DFT results

Q: What does BEEF-vdW give for germanium replacing gallium (Ge(Ga)) in BaZn3Ga4 intermetallic (P4/mmm) (1 of 16 replaced)?
A: The density of states within about 0.4 eV of the Fermi level is 0.368 states/eV per atom.

Task: estimate the r²SCAN result for a neutral arsenic self-interstitial (As(i)) in BaSr8As6 (barium strontium arsenide) (R-3) (supercell of 30 atoms).
Answer: computed widest gap near the Fermi level 0.658 eV and computed gap between filled and empty levels 0.000 eV